DFT results

When a 2D sheet of VS2 (cell parameters taken from NbS2) is calculated with DFT-PBEsol, the density of states within about 0.2 eV of the Fermi energy is 0.576 states/eV per atom, the spin polarization near the Fermi level is -63.84 % and the largest local spin magnetic moment μ_spin is 0.724 μB.
We ran DFT-PBEsol on hexagonal LaTiAl4 (space group P6/mmm, No. 191) (+1.5% uniaxial deformation along [11-20]) and found that its density of states within about 0.2 eV of the Fermi energy is 0.624 states/eV per atom, its strain energy is 1.903 meV per atom and its uniaxial stress σ (positive in tension) is 2.049 GPa.
When tetragonal ZnFeO2 (space group P4/mmm, No. 123) is calculated with DFT-PBEsol, the density of states within about 0.2 eV of the Fermi energy is 0.478 states/eV per atom, the ⟨v_F⟩ is 3.881 10⁵ m/s, the spin polarization near the Fermi level is -56.26 % and the largest local spin magnetic moment μ_spin is 2.824 μB.
We ran DFT-PBE on orthorhombic NiSi (space group Pnma, No. 62) (cell parameters taken from PdSi) and found that its density of states within about 0.2 eV of the Fermi energy is 0.378 states/eV per atom.
We ran DFT (LDA) on beta-Bi2Pd ((001) biaxial strain, ε = -1.2%) and found that its density of states within about 0.2 eV of the Fermi energy is 0.401 states/eV per atom, its ⟨v_F⟩ is 9.012 10⁵ m/s, its strain energy is 2.778 meV per atom and its mean biaxial stress (tension positive) is -1.439 GPa.
When a sheet of VSe2 is calculated with DFT (LDA), the density of states within about 0.2 eV of the Fermi energy is 0.807 states/eV per atom and the largest local spin magnetic moment μ_spin is 0.003 μB.
We ran PBE+D3(BJ) on trigonal In2S2Se (space group P-3m1, No. 164) and found that its density of states within about 0.2 eV of the Fermi energy is 0.340 states/eV per atom.
When hexagonal Ni6BSi2 (space group P-62m, No. 189) ([1-100]–[11-20] shear strain: +1.5%) is calculated with DFT-PBE, the density of states within about 0.2 eV of the Fermi energy is 0.441 states/eV per atom, the strain energy is 0.614 meV per atom and the τ_shear is 1.253 GPa.
We ran PBE+D3(BJ) on AsVSe4 (space group P-6m2) and found that its density of states within about 0.2 eV of the Fermi energy is 0.345 states/eV per atom, its spin polarization near the Fermi level is -23.33 % and its largest local spin magnetic moment μ_spin is 0.930 μB.
We ran LDA (VWN) on tetragonal EuCo2Si2 (space group I4/mmm, No. 139) ((001) biaxial strain, ε = -3%) (remark: doubtful) and found that its density of states within about 0.2 eV of the Fermi energy is 0.845 states/eV per atom and its spin polarization near the Fermi level is 43.93 %.
We ran DFT-PBEsol on hexagonal close-packed Ru ((0001) plane strained biaxially by +2.25%, remaining dimensions unchanged) and found that its density of states within about 0.2 eV of the Fermi energy is 0.814 states/eV per atom, its ⟨v_F⟩ is 6.606 10⁵ m/s, its strain energy is 29.89 meV per atom and its mean biaxial stress (tension positive) is 16.07 GPa.
We ran DFT-PBEsol on tetragonal CdSnS2 (space group P4mm, No. 99) (remark: doubtful) and found that its density of states within about 0.2 eV of the Fermi energy is 0.132 states/eV per atom.
When orthorhombic MnCoPd2 (space group Pmmm, No. 47) (+1% uniaxial deformation along [001]) is calculated with LAK (remark: doubtful: the cells may be in different spin or electronic states, so their differences needn't come from the stated change), the density of states within about 0.2 eV of the Fermi energy is 0.405 states/eV per atom, the ⟨v_F⟩ is 5.958 10⁵ m/s, the spin polarization near the Fermi level is -39.92 % and the largest local spin magnetic moment μ_spin is 4.049 μB.
When cubic LaSe (space group Fm-3m, No. 225) (cell parameters taken from LaTe) is calculated with DFT-PBEsol, the density of states within about 0.2 eV of the Fermi energy is 0.767 states/eV per atom, the ⟨v_F⟩ is 5.564 10⁵ m/s, the Voigt–Reuss–Hill shear modulus is 22.58 GPa, the isotropic Young's modulus in the Voigt–Reuss–Hill (VRH) scheme is 54.27 GPa, the elastic constant C11 is 74.98 GPa and the elastic constant C12 is 7.98 GPa.
When tetragonal CoRuAl2 (space group P4/mmm, No. 123) (-1.5% uniaxial deformation along [001]) is calculated with DFT (r2SCAN), the density of states within about 0.2 eV of the Fermi energy is 0.493 states/eV per atom and the ⟨v_F⟩ is 4.381 10⁵ m/s.
When rhombohedral Cu3NiAl4 (space group R3, No. 146) is calculated with DFT-PBEsol, the density of states within about 0.2 eV of the Fermi energy is 0.253 states/eV per atom.
We ran DFT-PBEsol on orthorhombic PdRu3Si4 (space group Amm2, No. 38) (cell parameters taken from PdNi3Si4) and found that its density of states within about 0.2 eV of the Fermi energy is 0.658 states/eV per atom.
We ran DFT-PBE on MnCoAl2 (space group P4/mmm) and found that its density of states within about 0.2 eV of the Fermi energy is 0.436 states/eV per atom, its ⟨v_F⟩ is 4.070 10⁵ m/s, its spin polarization near the Fermi level is -6.14 % and its largest local spin magnetic moment μ_spin is 2.273 μB.
We ran DFT (r2SCAN) on trigonal CoAl2 (space group P-3m1, No. 164) (2 GPa) and found that its density of states within about 0.2 eV of the Fermi energy is 0.443 states/eV per atom, its spin polarization near the Fermi level is -21.18 % and its largest local spin magnetic moment μ_spin is 0.963 μB.
We ran DFT (LDA) on rhombohedral PtTe (space group R-3m, No. 166) (+3% uniaxial deformation along [1-100]) and found that its density of states within about 0.2 eV of the Fermi energy is 0.496 states/eV per atom, its ⟨v_F⟩ is 7.720 10⁵ m/s, its strain energy is 5.170 meV per atom and its uniaxial stress σ (positive in tension) is 2.430 GPa.
When hexagonal AgPbSi (space group P63/mmc, No. 194) is calculated with DFT (LDA) (remark: doubtful), the density of states within about 0.2 eV of the Fermi energy is 0.401 states/eV per atom.
We ran DFT (LDA) on trigonal TaSi2C2Sn (space group P3m1, No. 156) and found that its density of states within about 0.2 eV of the Fermi energy is 0.556 states/eV per atom.
We ran DFT-PBEsol on CsHg4As3 (space group P4/mmm) (remark: doubtful: it relaxed to a cell whose proportions differ from the given one's by over 8%) and found that its density of states within about 0.2 eV of the Fermi energy is 0.300 states/eV per atom.
We ran DFT-PBE on Ti (space group Im-3m) and found that its density of states within about 0.2 eV of the Fermi energy is 2.322 states/eV per atom and its ⟨v_F⟩ is 2.957 10⁵ m/s.